When monoclinic In<sub>2</sub>GaAlN<sub>4</sub> (No. 6) is calculated with PBE, the density is 5.909 g cm⁻³, the average nearest-neighbor distance is 1.991 Å, the unit-cell parameter a is 5.469 Å, the b-axis lattice constant is 3.350 Å, the lattice constant c is 5.865 Å and the β (conventional cell) is 90.07 degrees.
We ran r2SCAN on a gallium dopant on a silicon site in hexagonal SrAlSi (No. 187) (sublattice concentration 1/8) and found that its unit-cell parameter a is 4.268 Å, its lattice constant c is 4.782 Å, its average distance from the dopant site to its 3 nearest neighbors is 2.456 Å and its relative variation of the volume per atom is 0.904 %.
When a neutral vacant selenium site (next to 3 W) in hexagonal WMoSe<sub>4</sub> (No. 187) (relative to the pure elements, supercell of 24 atoms) is calculated with PET-OMat-S+D3(BJ) (machine-learned potential), the defect formation enthalpy ΔH<sub>f</sub> is 3.43 eV.
We ran PBE on the (11-20) facet of rhombohedral PbSnSTe (No. 160) (4.4 Å thick film) and found that its VBM depth below vacuum is 4.71 eV.
When a free-standing 2D crystal of trigonal H<sub>2</sub>FeO<sub>2</sub> (No. 164) (thickness of 2 layers) is calculated with r2SCAN+rVV10, the VBM depth below vacuum is 1.24 eV.
When a neutral vacant magnesium site in trigonal YbMg<sub>2</sub>Bi<sub>2</sub> (No. 164) (-1.2% biaxial strain in the (0001) plane, 30-atom supercell) is calculated with r2SCAN+rVV10 (remark: doubtful; 4f moments left out), the net spin magnetisation per cell is 0.334 Bohr magnetons and the largest single-site spin moment (m<sub>max</sub>) is 0.069 Bohr magnetons.
We ran PBEsol on Zn2HfSnO6 (R3) and found that its average electronic part of the relative permittivity is 4.683, its long-wavelength refractive index n<sub>∞</sub> averaged over polarisation directions is 2.164 and its birefringence (n<sub>e</sub> − n<sub>o</sub>) is -0.035.
When a neutral Pt vacancy (next to 5 Mo and 7 Pt) in WMo2Pt6 (C2/m) (27-atom cell) is calculated with PBEsol, the average nearest-neighbor outward relaxation at the defect site is -0.035 Å and the largest displacement magnitude among host-lattice atoms is 0.090 Å.
When Ba2CaPbTi4O12 (I4mm) is calculated with RPBE (remark: doubtful: it includes the strain energy of another functional's geometry), the formation energy per atom is -2.65 eV per atom.
We ran PBE on a tin dopant on an antimony site (site 3 of 3) in monoclinic In<sub>5</sub>As<sub>2</sub>Sb<sub>3</sub> (No. 8) (sublattice concentration 1/9) and found that its unit-cell parameter a is 7.902 Å, its b-axis lattice constant is 4.576 Å, its lattice constant c is 18.86 Å, its average distance from the dopant site to its 4 nearest neighbors is 2.807 Å and its relative variation of the volume per atom is -0.056 %.
We ran PBE on cubic NaCdGa<sub>2</sub> (No. 225) and found that its density of states within about 0.4 eV of the Fermi energy is 0.433 states/eV per atom, its Hill shear modulus is 6.35 GPa, its isotropic Young's modulus in the Voigt–Reuss–Hill (VRH) scheme is 17.93 GPa, its C11 is 35.92 GPa, its C12 is 33.06 GPa and its C44 is 14.99 GPa.
When the (001) surface of B20 NiSi (P213) (9.0 Å film) is calculated with WC (remark: doubtful: it includes the strain energy of another functional's geometry), the surface energy per unit area is 1.09 J/m^2.
When the neutral germanium self-interstitial in triclinic SiGe (No. 1) (supercell of 36 atoms) is calculated with PBEsol, the largest displacement magnitude among host-lattice atoms is 0.163 Å.
When a germanium dopant on a carbon site (next to 6 Ta) in monoclinic Ta<sub>2</sub>TiC<sub>3</sub> (No. 12) (biaxially strained by -0.75% in the (11-20) plane ({110} in cubic notation), substituted fraction 1/12) is calculated with r2SCAN+rVV10 (remark: doubtful: it includes the strain energy of another functional's geometry), the substitution energy E<sub>sub</sub> is 4.93 eV.
We ran r2SCAN0 on TaNbO5 (Pmc21) and found that its calculated maximum gap around the Fermi energy is 4.270 eV and its calculated ε(lowest unoccupied) − ε(highest occupied) is 4.270 eV.
We ran PET-OMAD-S (machine-learned potential) on the (100) facet of tetragonal Ca<sub>2</sub>Au<sub>2</sub>Pb (No. 127) (11.7 Å thick film) and found that its surface energy per unit area is 0.77 J/m^2.
We ran PBE+D3(BJ) on a 2D sheet of rhombohedral Sb2SSeTe (R3m, no. 160) (3 layers) (remark: doubtful: the gap is so narrow that the bands may be inverted) and found that its m<sub>e</sub>* is 0.13 m0.
When monoclinic Hf<sub>7</sub>TiC<sub>5</sub> (No. 8) is calculated with r2SCAN, the formation energy per atom is -0.92 eV per atom.
When a silicon dopant on an arsenic site in hexagonal In<sub>3</sub>N<sub>2</sub>As (No. 186) (dopant: Si, 25%) is calculated with PBE+D3(BJ) (remark: doubtful), the net spin magnetisation per cell is 0.010 Bohr magnetons and the largest single-site spin moment (m<sub>max</sub>) is 0.003 Bohr magnetons.
When Ge4Si (Imm2) is calculated with GFN1-xTB (tight binding), the atomic volume is 23.9 A^3/atom.
When a nitrogen dopant on a carbon site (site 3 of 10) in monoclinic TiSiC<sub>2</sub> (No. 8) (sublattice concentration 1/20) is calculated with r2SCAN+D3(BJ) (remark: doubtful: it includes the strain energy of another functional's geometry), the substitution energy E<sub>sub</sub> is -2.56 eV.
When orthorhombic Co<sub>3</sub>Fe<sub>2</sub>Pt (No. 25) is calculated with PBEsol, the net magnetic moment μ is 1.73 μB per atom.
We ran PBEsol on hexagonal CsLiS (No. 194) and found that its atomic volume is 26.9 A^3/atom.
We ran PBEsol on the (110) facet of tetragonal AlCu (No. 123) (18.0 Å thick film) and found that its surface energy per unit area is 1.21 J/m^2.
We ran optB86b-vdW on a free-standing 2D crystal of monoclinic SnGeSe<sub>4</sub> (No. 12) (thickness of 2 layers) and found that its EA is 5.75 eV.
We ran PBE+D3(BJ) on monoclinic As<sub>4</sub>S<sub>3</sub>Se<sub>3</sub> (No. 8) and found that its mean layer spacing is 6.476 Å.
We ran MACE-MPA-0 (machine-learned potential) on Fe5CoNi2 (Cmm2) (remark: without LO-TO splitting) and found that its highest phonon wavenumber at q = 0 (without LO–TO splitting) is 268 cm^-1.
We ran PBE on the (0001) facet of rhombohedral Pt<sub>3</sub>PdBi<sub>8</sub> (No. 148) (7.8 Å thick film) and found that its density of states within about 0.2 eV of the Fermi energy is 0.605 states/eV per atom.
We ran optB86b-vdW on the (111) facet of L12 HfRh<sub>3</sub> (6.8 Å thick film) and found that its density of states within about 0.2 eV of the Fermi energy is 1.169 states/eV per atom.
When a lanthanum dopant on a hafnium site in trigonal HfB<sub>2</sub> (No. 164) (sublattice concentration 1/18) is calculated with PBE, the density of states within about 0.4 eV of the Fermi energy is 0.075 states/eV per atom.
When monoclinic Ga<sub>5</sub>AlAsSb<sub>5</sub> (No. 8) is calculated with PBE, the formation energy per atom is -0.17 eV per atom.
We ran r2SCAN on beta-CsCl and found that its calculated VBM–CBM gap is 5.47 eV. Measurements on CsCl (Pm-3m) find a band gap of 8.3 eV.